Compound	Space group	System	Functional	Average DOS within approximately ±0.2 eV of the Fermi level [states/eV per atom]
Ca₂Zn₇Al	P4̄m2	using the Sr₂Zn₇Al cell parameters	HSE06	0.403
Ti₂CrRuN₄	P3m1	using the Mo₂CrRuN₄ cell parameters	r2SCAN	0.652